Simulation summary

r2SCAN+rVV10 predicts that the (001) surface plane of rock-salt MgS (d_slab = 15.7 Å) has an ionisation energy of 5.79 eV. revPBE gives the (100) surface plane of SiGe (Iba2, orthorhombic) (H-passivated thin film, t = 10.2 Å) an ionisation energy of 4.04 eV. DFT (LDA) predicts that the (11-20) surface of Zn2SeTe (P3m1) (4.1 Å film) has an ionisation energy of 5.94 eV. revTPSS gives the (100) surface plane of LaCuOSe (P4/nmm, tetragonal) (d_slab = 8.0 Å) an ionisation energy of 3.59 eV. DFT-PBE predicts that the (11-20) surface plane of CaHfO₂F₂ (R3m, rhombohedral) (d_slab = 7.3 Å) has an ionisation energy of 5.95 eV. DFT-PBE gives the (11-20) surface plane of InGaNAs (P3m1, trigonal) (d_slab = 7.5 Å) an ionisation energy of 5.06 eV. AM05 gives the (11-20) surface plane of Cd₂SSe (R3m, rhombohedral) (d_slab = 4.2 Å) an ionisation energy of 5.90 eV. HSE06@PBE predicts that the (0001) surface plane of beta-Si₃N₄ (d_slab = 5.9 Å) has an ionisation energy of 7.04 eV. DFT (LDA) gives the (11-20) surface plane of Mg₂PBr (R3m, rhombohedral) (d_slab = 16.9 Å) an ionisation energy of 5.21 eV. DFT-PBE predicts that the (110) surface plane of GaAs (d_slab = 12.2 Å) has an ionisation energy of 4.92 eV. Experiment gives the (110) surface of GaAs (F-43m) an ionisation energy of 5.5 eV (zinc blende, single crystal, (110) face, cleaved in UHV). DFT-PBE gives the (11-20) surface plane of InGaBAs₃ (P3m1, trigonal) (d_slab = 5.9 Å) an ionisation energy of 4.81 eV. PBE+D3 gives the (11-20) surface plane of Al₂PAs (P3m1, trigonal) (d_slab = 9.9 Å) an ionisation energy of 5.46 eV. r2SCAN+rVV10 predicts that the (110) surface plane of Y₂Sc₂InN₅ (I4/mmm, tetragonal) (d_slab = 4.7 Å) has an ionisation energy of 3.45 eV. DFT-PBEsol predicts that the (11-20) surface of KHgSb (P63/mmc) (7.2 Å film) has an ionisation energy of 3.86 eV. DFT-PBE gives Li_Ge in a sheet of GeTiO₃ (substituted fraction x = 1/6) (remark: doubtful) an ionisation energy of 5.46 eV. DFT-PBEsol gives the (001) surface plane of rutile HfO₂ (d_slab = 9.6 Å) an ionisation energy of 6.05 eV. DFT-PBEsol gives the (100) surface plane of Li₂VAlO₄ (Pmmn, orthorhombic) (d_slab = 4.0 Å) an ionisation energy of 2.68 eV. DFT-PBEsol gives the (11-20) surface plane of LaYO₃ (P3m1, trigonal) (d_slab = 3.8 Å) an ionisation energy of 4.43 eV. DFT (LDA) gives an atomically thin sheet of 4H-SnS₂ (P6₃mc, hexagonal) (2 monolayers) an ionisation energy of 6.82 eV. In experiments on SnS2 (P-3m1), the ionisation energy is 6.54 eV. DFT (LDA) gives the (010) surface plane of SnSi₂Ge₃ (Imm2, orthorhombic) (H-passivated thin film, t = 12.1 Å) an ionisation energy of 4.02 eV. DFT-r2SCAN gives the (010) surface plane of GeSiO₄ (P2₁/c, monoclinic) (d_slab = 8.7 Å) an ionisation energy of 8.88 eV. DFT (LDA) gives the (100) surface plane of In₂AlSb₃ (I-4m2, tetragonal) (d_slab = 9.2 Å) an ionisation energy of 4.73 eV. DFT-r2SCAN gives the (11-20) surface of GaAl2P2As (P3m1) (5.9 Å film) an ionisation energy of 5.71 eV. PBE+D3(BJ) predicts that a sheet of HfSnS4 (C2/m) (1 layer) has an ionisation energy of 6.53 eV. revTPSS gives the (100) surface plane of BPS₄ (I-4, tetragonal) (d_slab = 13.2 Å) an ionisation energy of 5.64 eV. HSE06@PBE predicts that a sheet of Hf2SSe3 (C2/m) (2 layers) has an ionisation energy of 6.06 eV. DFT (LDA) predicts that a sheet of AlCl3 has an ionisation energy of 8.00 eV. DFT-HSE06 predicts that the (101) surface plane of γ-SnF₂ (d_slab = 8.6 Å) has an ionisation energy of 6.47 eV. rev-vdW-DF2 gives an atomically thin sheet of PbSnO₂ (P4mm, tetragonal) (number of layers: 1) (remark: doubtful) an ionisation energy of 4.52 eV. rev-vdW-DF2 predicts that an atomically thin sheet of Sc₂Ge₂S₅ (P-3m1, trigonal) (2 monolayers) has an ionisation energy of 6.19 eV. PBE+D3(BJ) predicts that an atomically thin sheet of In₂TeSe has an ionisation energy of 5.21 eV. r2SCAN+rVV10 gives the (010) surface plane of Zn₄S₃Se (Cm, monoclinic) (d_slab = 5.9 Å) an ionisation energy of 6.22 eV.